First-principles data

According to DFT (PBE), GaFeCa2O6 (P2_1/c, monoclinic) has an average volume per atom of 10.8 Å³ per atom.
At the DFT (PBE) level, BiKF6 (R-3, rhombohedral) shows a net spin moment of 0.00 Bohr magnetons per atom.